According to TM, Ru₄Co₃Au₂ (Fmm2) (remark: not the ground state; doubtful: it includes the strain energy of another functional's geometry) has a mixing energy relative to Ru₄Au₅ and Ru₄Co₅ in the I4/mmm structure of 32.35 meV per atom.